Computed values

| Crystal | System | Method | Remark | Result |
|---|---|---|---|---|
| bixbyite scandium sesquioxide | defect pair of N at the O position and the Sc vacancy, charge 0, C1 symmetry | RPBE at r²SCAN's lattice | - | bond length N-O (at the defect) 1.260 Å |
| short-circuited SrVO3/PbZr0.5Ti0.5O3/SrVO3 (001) capacitor with a tetragonal P4mm film and SrO-terminated electrodes | 17 cation planes thick, ending in (Zr,Ti)O2, ordered alloy, cubic perovskite SrVO3 strained to fit the film, abrupt single-domain model, at the interface that the polarization points away from | r²SCAN+rVV10 | not checked against measurements | areal density of contacts from the film's Zr to the electrode's O 3.1 per nm²; shortest length of contacts from the film's Zr to the electrode's O 2.25 Å; mean length of contacts from the film's Zr to the electrode's O 2.25 Å; areal density of contacts from the film's Ti to the electrode's O 3.1 per nm²; shortest length of contacts from the film's Ti to the electrode's O 2.31 Å; mean length of contacts from the film's Ti to the electrode's O 2.31 Å |